CoSi in P2_13, N interstitial defect (N(i)), ground-state configuration, N adjacent to 2 Si and 3 Co, for NH3 reacting to give dissolved N and free H2 by r2SCAN (remark: not checked against measurements) -> energy of solution ΔE_sol (ZPE not included) 3.91 eV, solution energy E_sol including zero-point energy 3.51 eV
Ti2N in P4_2/mnm, Na interstitial defect (Na(i)) by optB86b-vdW on r2SCAN geometries (remark: not checked against measurements) -> dissolution energy of Na, referenced to bulk Na 5.86 eV
Ta4N5 in I4/m, Sc interstitial defect (Sc(i)) by RPBE on r2SCAN geometries (remark: not checked against measurements) -> dissolution energy of Sc, referenced to bulk Sc -1.17 eV
Ti5Si3 in P6_3/mcm, Fe atom occupying a Ti lattice site (Fe(Ti)), most stable of the symmetry-inequivalent sites by PBEsol on r2SCAN geometries (remark: not checked against measurements) -> defect formation energy of dissolved Fe, chemical potentials fixed by bulk Fe and bulk Ti 0.61 eV
HfN in Fm-3m, Mg atom occupying a Hf lattice site (Mg(Hf)), element-rich limits at μ_i = μ_i(pure element) or where a vacancy formation energy reaches zero, other compounds neglected by optB86b-vdW on r2SCAN geometries (remark: not checked against measurements) -> heat of solution of bulk magnesium at the Hf-rich limit 0.52 eV, heat of solution of bulk magnesium at the N-rich limit -1.14 eV
TaB2 in P6/mmm, F trapped at a vacancy of Ta, F in 1-fold B coordination, displaced host B, vacancy-formation cost included, F sourced from HF → H2 release, removed Ta to elemental Ta by r2SCAN+rVV10 on rescaled r2SCAN geometries (remark: not checked against measurements; the real crystal is probably full of vacancies, unlike this ideal one) -> energy of solution ΔE_sol (ZPE not included) 2.52 eV, energy of solution corrected for zero-point vibrations using r2SCAN frequencies 2.50 eV
MoSi2 in I4/mmm, Hf atom occupying a Mo lattice site (Hf(Mo)), element-rich limits at μ_i = μ_i(pure element) or where a vacancy formation energy reaches zero, other compounds neglected by PBEsol on r2SCAN geometries (remark: not checked against measurements; may not be converged with the cell's size) -> heat of solution of bulk hafnium at the Mo-rich limit 1.06 eV, heat of solution of bulk hafnium at the Si-rich limit -0.74 eV
HfB2 in P6/mmm, Ti atom occupying a Hf lattice site (Ti(Hf)) by PBEsol on r2SCAN geometries (remark: not checked against measurements; may not be converged with the cell's size) -> defect formation energy of dissolved Ti, chemical potentials fixed by bulk Ti and bulk Hf 0.13 eV
AlV2C in P6_3/mmc, N trapped at a vacancy of C, N coordinated by 6 V, vacancy formation energy included, N from NH3 releasing H2, removed C referenced to elemental C by RPBE on rescaled r2SCAN geometries (remark: not checked against measurements) -> energy of solution ΔE_sol (ZPE not included) 0.12 eV, energy of solution corrected for zero-point vibrations using r2SCAN frequencies -0.28 eV
Ni2Si in Pnma, S trapped at a vacancy of Ni, S–vacancy complex on the most favourable inequivalent Ni site, 8-fold Ni coordination, with one Si displaced from its own site into an Ni site, with vacancy formation, S reference S2 gas, Ni reservoir the pure element by PBEsol on rescaled r2SCAN geometries (remark: not checked against measurements) -> energy of solution ΔE_sol (ZPE not included) 2.18 eV, energy of solution corrected for zero-point vibrations using r2SCAN frequencies 2.22 eV
interstitial Pt in amorphous InGaZnO4, charge state +3, E_F at midgap, averaged over the lowest-energy site of each cell by HSE06 on r2SCAN geometries (remark: not checked against measurements; a learned potential made the glass) -> solution energy relative to a free Pt atom -4.66 eV
borosilicate glass (BSG) with 4 B atoms per 15 Si atoms (Si30B8O72 cell), one H2O molecule, lowest-energy site in one cell, centered 2.06 Å from the nearest atom of the pristine glass, shortest contact O–B 1.70 Å by r2SCAN on r2SCAN+rVV10 geometries (remark: not checked against measurements; the glass is a bond-switching model) -> energy of solution from the gas phase (negative if energetically favourable) -0.41 eV